r2SCAN gives the (100) facet of barium calcium antimonide BaCaSb (P4/nmm) (12.3 Å slab) a calculated bandgap of 0.00 eV. PBEsol gives Zr3NbGa2C2 (P3m1) a mean density of states in a window of roughly ±0.2 eV centred on EF of 0.360 states/eV per atom, a shear modulus (VRH average) of 95.77 GPa, a Young's modulus (Voigt–Reuss–Hill average) of 236.3 GPa, an elastic stiffness coefficient c11 of 275.1 GPa, an elastic stiffness coefficient c12 of 77.47 GPa and an elastic stiffness coefficient c13 of 96.19 GPa. r2SCAN gives the Y-Rh-Zn compound Y₃RhZn₂ (P4/mmm) a lattice parameter a of 3.517 Å and a length of lattice vector c of 10.54 Å. HSE06 predicts that a film with its surfaces parallel to the (110) planes of Ti-Co-Ni-Cu compound TiCoNiCu (≈8 Å thick, Cu → Al substitution at the outermost Cu sites) has a calculated bandgap of 0.00 eV. r2SCAN gives Ge replacing Bi (Ge_Bi) in a sheet of Cu-Zn-Bi compound CuZnBi (1 of 8 replaced) a mean density of states in a window of roughly ±0.4 eV centred on EF of 0.262 states/eV per atom. r2SCAN+SOC predicts that the scandium tin antimonide Sc₁₀Sn₃Sb₃ (P6̄2m) has a mean density of states in a window of roughly ±0.4 eV centred on EF of 0.762 states/eV per atom. PBEsol gives the (101) facet of praseodymium bismuth oxide Pr₂BiO₂ (I4/mmm) (3.8 Å slab) a surface energy σ of 0.83 J/m². SevenNet-0 (machine-learned potential) predicts that the (10-10) surface of Pt3Cu2 (P-3m1) (9.4 Å film) has a surface energy σ of 1.86 J/m². PBEsol gives In₅GaAs₂Sb₄ (Pm) a mean density of states in a window of roughly ±0.4 eV centred on EF of 0.485 states/eV per atom. HSE12 predicts that Sb replacing Ru (Sb_Ru) in ruthenium boride RuB₂ (Pmmn) (dopant: Sb, 25%) has a mean density of states in a window of roughly ±0.4 eV centred on EF of 0.187 states/eV per atom. r2SCAN predicts that La₈SbP₃Te₄ (R3̄m) has a lattice parameter a of 8.891 Å and a length of lattice vector c of 22.39 Å. LDA gives the (100) facet of ordered In₀.₈Ga₀.₂As (I4̄m2) (4.2 Å slab) an E_vac − E_VBM of 5.21 eV. HSE06 gives a film with its surfaces parallel to the (112̄0) planes of titanium tantalum zinc carbide TiTaZnC (thickness: approx. 9 Å, indexing: ordered cell) a workfunction of 3.16 eV. r2SCAN gives Mo replacing Au (Mo_Au) in beta-Ti₃Au (Pm3̄n) (dopant: Mo, 25%) a mean density of states in a window of roughly ±0.4 eV centred on EF of 1.208 states/eV per atom. r2SCAN gives a sheet of PtSSe (C2/m) (4 layers) a calculated smallest valence-to-conduction band gap at the same k-point of 0.946 eV. PBEsol predicts that the (110) facet of InHBr (C2/m) (12.7 Å slab) (remark: doubtful: the cells may differ in a second way, such as a distortion that only some of them made, so their differences needn't come from the stated change) has a surface energy σ of 0.11 J/m². PBEsol predicts that the (010) surface of Ag4CuIn (Amm2) (8.8 Å film) (remark: doubtful) has a mean density of states in a window of roughly ±0.2 eV centred on EF of 0.399 states/eV per atom. r2SCAN+SOC predicts that a neutral vacant Zr site (Va_Zr) in Zr-Cu-Sn compound ZrCuSn (P6₃mc) (36-atom supercell) has a mean density of states in a window of roughly ±0.4 eV centred on EF of 0.362 states/eV per atom. PBEsol predicts that the Sm-Cu-Pb compound SmCuPb (Cmc2₁) has an atomic volume of 23.3 A^3/atom. r2SCAN predicts that the (010) facet of CsRbO₂Cl (Cm) (7.3 Å slab) (remark: doubtful: the cells may differ in a second way, such as a distortion that only some of them made, so their differences needn't come from the stated change) has a surface energy σ of 0.17 J/m². Experiment gives FeTe2 (Pa-3) a = 6.293 Å (pyrite). Experiment gives FeTe2 (frohbergite, Pnnm) a density of 8.094 g/cm³ (X-ray). r2SCAN predicts that pyrite-type FeTe₂ has a lattice parameter a of 6.276 Å, a D_calc of 8.357 g/cm3, an average nearest-neighbour interatomic distance of 2.594 Å and a shortest nearest-neighbor distance of 2.594 Å. r2SCAN+D3(BJ)-ATM predicts that the (100) facet of double perovskite Sr₂CuOsO₆ (5.3 Å slab) has an electron affinity χ of 3.91 eV. PBEsol predicts that the (001) facet of monoclinic LaTaO₄ (11.5 Å slab) has a calculated bandgap of 3.85 eV. HSE06 gives a nanosheet of thallium copper sulfide TlCuS (P4/nmm) (2L) an E_vac − E_VBM of 3.43 eV. HSE06 gives the Au-Ag-Ga compound Au₃Ag₃Ga (P6₃/m) a calculated bandgap of 0.00 eV. MACE-MPA-0 (machine-learned potential) gives a neutral Ni vacancy (next to 8 Al, 4 Ni and 2 Ru) in Ti2Ru3Ni2Al3 (P4mm) (40-atom cell, from the pure elements) a defect formation enthalpy ΔHf of 1.40 eV. r2SCAN gives the indium gallium phosphide InGa₂P₃ (C2) a calculated maximum gap around the Fermi energy of 1.766 eV and a calculated HOMO-LUMO gap of 1.766 eV. HSE06 gives the (001) facet of CaGeO₃ (C2/c) (5.4 Å slab) a calculated smallest valence-to-conduction band gap at the same k-point of 4.836 eV. r2SCAN predicts that Nb replacing Mo (Nb_Mo) in mercury molybdenum oxide Hg₂Mo₂O₇ (P2/c) (1 of 8 replaced) (remark: doubtful: the cells may differ in a second way, such as a distortion that only some of them made, so their differences needn't come from the stated change) has a lattice parameter a of 6.016 Å, a b of 3.904 Å, a length of lattice vector c of 14.32 Å and a volume change per atom of -2.837 %. HSE06 predicts that the (001) surface of Ni2Cu (I41/amd) (15.7 Å film) (remark: doubtful) has a spin polarization near EF of 7.47 %. HSE12s gives the (100) facet of CuGa₂AsTe₂ (I4̄m2) (8.3 Å slab) a calculated smallest valence-to-conduction band gap at the same k-point of 0.674 eV. optB88-vdW gives Pt substituting for Rh (site 2 of 3) in La2Rh4AgAs3 (C222) (1 in 12) (remark: doubtful: it includes the strain energy of another functional's geometry) a substitution energy E_sub of 0.38 eV.